Computed values

When Ni9FeMn2 (space group No. 164) is calculated with MS-B86bl (remark: doubtful: it includes the strain energy of another functional's geometry), the formation energy per atom is -0.17 eV/atom.
When TaTiSTe3 (space group No. 156) is calculated with rVV10, the formation energy per atom is -0.63 eV/atom.
When SrMgHg2In2 (space group P-3m1) is calculated with r2SCAN+SOC, the formation energy per atom is -0.40 eV/atom.
We ran DFT-LDA on Mg2CdGe4O7 (space group R3m) (remark: doubtful: it includes the strain energy of another functional's geometry) and found that its formation energy per atom is -1.53 eV/atom.
We ran RPA@r2SCAN on WSSe (space group No. 156) (13% unlike-species pairs, P3m1 ordering) and found that its formation energy per atom is -0.79 eV/atom.
When ordered Hg0.4Cd0.6Te (space group No. 160) is calculated with HSE06 hybrid DFT, the formation energy per atom is -0.46 eV/atom.
When TiCu2O4 (space group No. 227) is calculated with r2SCAN+rVV10 (remark: doubtful: it includes the strain energy of another functional's geometry), the formation energy per atom is -1.77 eV/atom.
When CsNbCl3 (space group P63/mmc) is calculated with r2SCAN meta-GGA, the formation energy per atom is -1.63 eV/atom.
We ran PET-OMat-S (machine-learned potential) on PdPtSi2 (space group No. 123) and found that its formation energy per atom is -0.25 eV/atom.
When ordered RhPSe0.75S0.25 (space group No. 146) is calculated with DFT (PBEsol), the formation energy per atom is -0.74 eV/atom.
When NbPt2Al3 (space group P4/mmm) is calculated with AM05, the formation energy per atom is -0.72 eV/atom.
When trirutile-type Ta2NiO6 is calculated with r2SCAN meta-GGA, the formation energy per atom is -2.72 eV/atom.
When Co2AgSi4 (space group R-3m) is calculated with DFT (PBEsol), the formation energy per atom is -0.37 eV/atom.
We ran HSE06 hybrid DFT on Sn4AgAu15 (space group No. 123) and found that its formation energy per atom is -0.01 eV/atom.
We ran rVV10 on VTiS2Se2 (space group No. 187) and found that its formation energy per atom is -0.92 eV/atom.
When Sc2MgSiSe6 (space group No. 148) is calculated with OFR2, the formation energy per atom is -1.17 eV/atom.
When Bi4CoFe4 (space group No. 87) is calculated with r2SCAN meta-GGA, the formation energy per atom is 0.21 eV/atom.
When C22H24S4 (space group P-1) is calculated with r2SCAN+rVV10, the formation energy per atom is -0.08 eV/atom.
We ran PET-MAD-S 1.6 (machine-learned potential) on MgBaAsF (space group No. 129) and found that its formation energy per atom is -2.35 eV/atom.
When NbSn2S6 (space group C2/m) is calculated with TM (remark: doubtful: it includes the strain energy of another functional's geometry), the formation energy per atom is -0.69 eV/atom.
When Pb2Sn3O8 (space group C2/m) is calculated with WC (remark: doubtful: it includes the strain energy of another functional's geometry), the formation energy per atom is -1.54 eV/atom.
When TaYSrBaO6 (space group No. 82) is calculated with DFT (PBEsol), the formation energy per atom is -3.26 eV/atom.
We ran MACE-MPA-0 (machine-learned potential) on ordered Zr0.5Ti0.5TaSi2Ge2 (space group No. 25) and found that its formation energy per atom is -0.34 eV/atom.
We ran r2SCAN meta-GGA on Pd2Co5 (space group No. 12) (remark: doubtful: it includes the strain energy of another functional's geometry) and found that its formation energy per atom is 0.05 eV/atom.
We ran PET-MAD-S 1.6+D3(BJ) (machine-learned potential) on BiSb3As4S4 (space group No. 8) and found that its formation energy per atom is -0.13 eV/atom.
When YScTl2Se4 (space group P1) is calculated with DFT (PBEsol), the formation energy per atom is -1.30 eV/atom.
We ran r2SCAN meta-GGA on Ca2Sc2O5 (space group P4/mmm) and found that its formation energy per atom is -3.38 eV/atom.
We ran DFT (PBEsol) on GdCdGa (space group P63/mmc) and found that its formation energy per atom is -0.51 eV/atom.
When ordered LiIn0.5Ga0.5Se2 (space group No. 121) is calculated with PET-OMAD-S (machine-learned potential), the formation energy per atom is -0.74 eV/atom.
We ran MACE-MPA-0 (machine-learned potential) on Pb2V (space group No. 180) (remark: not the ground state; doubtful: it relaxed to a cell whose proportions differ from the given one's by over 8%) and found that its formation energy per atom is 0.54 eV/atom.
When Co4RhHf5 (space group No. 123) is calculated with DFT (PBEsol), the formation energy per atom is -0.47 eV/atom.
When MnCr5 (space group Cmmm) is calculated with DFT (PBEsol), the formation energy per atom is 0.01 eV/atom.